Calculated properties

- S$_{8}$TaTcW$_{2}$ in Cmcm: r2SCAN with independent particles and HSE06's gap polarization anisotropy of the absorption onset 0.65 eV, ε$_{∞}$ (IPA) 11.53, maximum theoretical power conversion efficiency (PCE) of a solar absorber layer 500 nm thick 11.4 %, α(589 nm) 2.60 per μm
- LuScGe2 in Pmmn, spin-orbit: if heavy: Eliashberg theory (on r2SCAN's linear response, with PBEsol's spin-orbit correction) T$_{c}$ from the isotropic Eliashberg equations using r2SCAN with any SOC correction applied 0.0 K, anisotropic Migdal–Eliashberg critical temperature T$_{c}$ (r²SCAN, SOC-corrected where applicable) 0.0 K, r2SCAN e-ph coupling parameter λ (incl. SOC correction, if any) 0.30, Allen-Dynes logarithmic average frequency ω$_{ln}$ (r2SCAN, any SOC correction included) 16.8 meV, Sommerfeld coefficient γ (r2SCAN, SOC-corrected where applicable) 5.25 mJ/(mol K²), λ$_{ep}$⟨(ħω)²⟩ 115 meV²
- Ba$_{2}$IrNi$_{2}$ in R-3m: r2SCAN+rVV10 average interband ε$_{2}$ from 800 to 2500 nm 22.0, average C$_{abs}$/V of a small sphere in water (λ = 700–1350 nm) 7.0 μm² per μm³, average C$_{abs}$/V of a small sphere in water (λ = 400–700 nm) 19.1 μm² per μm³
- Bi$_{3}$LuO$_{6}$ (011) in Pc: DFT-r2SCAN surface energy per unit area 0.4 J/m2
- BaMn$_{4}$O$_{12}$Sr$_{3}$ in Im-3m: r2SCAN+U formation enthalpy -2.5 eV/atom
- MnTe$_{2}$Ti in P-6m2: DFT-r2SCAN largest atomic magnetic moment 4.36 Bohr magnetons, saturation magnetic polarisation J$_{s}$ 0.00 T, magnitude of the spin polarization at the Fermi level 0.00 %, energy by which FM order is favored over the best competing order -55 meV per magnetic atom
- BiNSe$_{2}$Th in P4/nmm, temperature: 600, bands: hse06, carriers: holes, doping: 19: AMSET without the carriers' screening of phonons (r2SCAN's bands fitted to HSE06's, with spin-orbit coupling) AMSET hole drift mobility at T = 600 K 11 cm2/V·s, μ$_{h}$ (AMSET, 600 K, second-best axis) 17 cm2/V·s, fraction of hole scattering due to polar phonons in the pure crystal at 600 K 96 %, Fröhlich scattering rate for holes in the pristine material at 600 K 183.6 per ps, hole mobility at p = 10¹⁹ cm⁻³ and 600 K (AMSET) 11 cm2/V·s, hole conductivity σ$_{p}$ from AMSET (10¹⁹ holes/cm³, 600 K) 32 S/cm
- ordered Rb$_{0.5}$K$_{0.5}$Te in Pbam: r2SCAN+rVV10 cell volume per atom 37 Å^3/atom
- Mo$_{2}$S$_{4}$Se$_{2}$Si in P3m1: G0W0@r2SCAN (with r2SCAN's spin-orbit coupling added) theoretical lowest direct G₀W₀ quasiparticle gap including SOC 1.01 eV, theoretical difference between the direct and fundamental band gaps (G0W0+SOC) 0.00 eV
- CHf$_{2}$N (110) in P4/mmm: DFT-r2SCAN vacuum work function 2.8 eV
- Br$_{5}$Ga$_{3}$O (01-1) in P-1: r2SCAN+rVV10 surface energy per unit area 0.1 J/m2
- O$_{6}$Ta$_{3}$Y in P6$_{3}$/mcm: DFT-r2SCAN calculated density 9.53 g/cc, ΔE vs. competing phases 45 meV per atom, E$_{coh}$ 7.47 eV/atom